HSE06@PBE run on ordered Ga0.5Al0.5As (P-4m2, #115), -1.5% (001) biaxial strain finished: computed minimum direct band gap = 2.044 eV
HSEsol run on YBO3 (Pnma, #62), at 3 gigapascals finished: computed minimum direct band gap = 6.566 eV
PBE0@PBE run on Li5AgO2S (P4/mmm, #123), ε_[100] = -1.5%, uniaxial finished: computed minimum direct band gap = 4.256 eV
DFT-PBE run on ordered BaSc2Hf0.5Zr0.5O6 (Pm, #6), at 16 gigapascals finished: computed minimum direct band gap = 3.812 eV
DFT-r2SCAN run on Cs2NaLuCl6 double perovskite finished: computed minimum direct band gap = 6.018 eV
DFT-PBE run on Tl3Br2I (P-6m2, #187) finished: computed minimum direct band gap = 1.715 eV
DFT (LDA) run on ordered GeS0.5Se0.25Te0.25 (Pm, #6), -1% (001) biaxial strain (remark: doubtful: the gap is so narrow that the bands may be crossed or inverted) finished: computed minimum direct band gap = 0.459 eV
HSE06@PBE run on SrHF (F-43m, #216) finished: computed minimum direct band gap = 5.960 eV